rev-vdW-DF2 predicts that an adlayer of CH on Al-terminated θ-CuAl2(001) (1.46 nm² cell) (remark: not checked against measurements) has a mean formation energy per adsorbate (0.7 per nm², against CH4(g) and H2(g)) of 0.74 eV.

RPBE//rev-vdW-DF2 predicts that adsorbed CHC on the N/Ti-terminated (100) surface of TiN (supercell area of 1.07 nm²) (remark: not checked against measurements; the surface itself rearranges) has a mean formation energy per adsorbate (5.6 per nm², against CH4(g) and H2(g)) of 4.81 eV, a mean formation energy per adsorbate (7.5 per nm², against CH4(g) and H2(g)) of 4.91 eV and a mean formation energy per adsorbate (9.3 per nm², against CH4(g) and H2(g)) of 5.13 eV.

RPBE//rev-vdW-DF2 gives a cyclopentadienyl adlayer on Si-terminated CoSi₂(111) (supercell area of 1.12 nm²) (remark: not checked against measurements; lies above a mixture of thinner and denser layers in rev-vdW-DF2; the thin slab's top layer has slid) a mean formation energy per adsorbate (4.5 per nm², against CH4(g) and H2(g)) of 7.62 eV.

rev-vdW-DF2 predicts that an adlayer of CH3C on Si-terminated tetragonal MoSi2(112) (1.24 nm² cell) (remark: not checked against measurements) has a mean formation energy per adsorbate (0.8 per nm², against CH4(g) and H2(g)) of 1.38 eV, a mean formation energy per adsorbate (2.4 per nm², against CH4(g) and H2(g)) of 1.33 eV and a mean formation energy per adsorbate (9.7 per nm², against CH4(g) and H2(g)) of 2.28 eV.

RPBE//rev-vdW-DF2 predicts that an adlayer of N(CH3)2 on Si/Ti-terminated Ti5Si3(0001) (1.44 nm² cell) (remark: not checked against measurements; the surface itself rearranges; its magnetic state may differ from rev-vdW-DF2's) has a mean formation energy per adsorbate (4.9 per nm², against CH4(g), NH3(g) and H2(g)) of 2.29 eV.

rev-vdW-DF2 gives CHC on Ni-terminated delta-Ni₂Si(100), cell setting b < a < c (supercell area of 1.05 nm²) (remark: not checked against measurements; the surface itself rearranges) a mean formation energy per adsorbate (8.6 per nm², against CH4(g) and H2(g)) of 3.63 eV.

optB88-vdW//rev-vdW-DF2 predicts that an adlayer of WCp on Si-terminated tetragonal WSi2(112) (supercell area of 1.66 nm²) (remark: not checked against measurements) has a mean formation energy per adsorbate (0.6 per nm², against W(s), CH4(g) and H2(g)) of 3.89 eV, a mean formation energy per adsorbate (1.2 per nm², against W(s), CH4(g) and H2(g)) of 3.89 eV, a mean formation energy per adsorbate (1.8 per nm², against W(s), CH4(g) and H2(g)) of 3.87 eV, a mean formation energy per adsorbate (2.4 per nm², against W(s), CH4(g) and H2(g)) of 3.87 eV, a mean formation energy per adsorbate (3.0 per nm², against W(s), CH4(g) and H2(g)) of 4.13 eV and a mean formation energy per adsorbate (3.6 per nm², against W(s), CH4(g) and H2(g)) of 4.37 eV.

optB88-vdW//rev-vdW-DF2 gives an adlayer of IrCp on Ir(211) (supercell area of 1.09 nm²) (remark: not checked against measurements; a forced packing, past saturation) a mean formation energy per adsorbate (5.5 per nm², against Ir(s), CH4(g) and H2(g)) of 6.14 eV.